Calculated properties

| formula | space group | case | theory | remark | result |
|---|---|---|---|---|---|
| Al₄B₆O₁₅ | #146 | - | r2SCAN+rVV10 | - | volume 10 Å3/atom |
| Nd3Ni6Ga2 | Im-3m | - | DFT-r2SCAN | - | E_form of the lowest-energy stoichiometric antisite pair 1.00 eV |
| Zn₂Sn₂As₃N | #5 | - | HSEsol | - | enthalpy of formation -0.1 eV atom⁻¹ |
| CdZnGe₂P₄ | #82 | Ga-on-Ge substitution | a hydrogen-like model (on r2SCAN's band mass) | a hydrogen-like estimate | deepest defect level measured from the nearest band edge 0.03 eV; acceptor transition level relative to the valence band maximum 0.03 eV |